Simulation summary

We ran r2SCAN on the (110) surface of YAuTl (F-43m) and found that its work function is 3.77 eV.

When the (0001) face of PbCu₂YP₂ (#164) is calculated with r2SCAN, the work function is 3.18 eV.

We ran PBE on the (110) face of Re₂La (#227) and found that its work function is 3.29 eV.

We ran r2SCAN on the (101̄2) face of CuSrSi (#194) and found that its work function is 3.45 eV.

We ran r2SCAN on the (103) face of MgAcSi (#129) and found that its work function is 2.78 eV.

We ran PBE on the (10-12) surface of Y2In (P63/mmc) and found that its work function is 3.47 eV.

When the (001) face of NiCuCa₂N₂ (#136) is calculated with r2SCAN, the work function is 2.21 eV.

When the (001) face of AlRbSi (#129) is calculated with r2SCAN, the work function is 1.30 eV.

We ran PBE on the (111) face of β1-Ni₃Si (spin-unpolarized) and found that its work function is 5.01 eV.

We ran r²SCAN+rVV10 on the (111) surface of CaPt (Pm-3m) and found that its work function is 3.48 eV.

We ran PBE on the (0001) face of OsLi (#187) and found that its work function is 2.29 eV.

We ran PBE on the (001) surface of LuZrSb (P4/nmm) and found that its work function is 2.60 eV.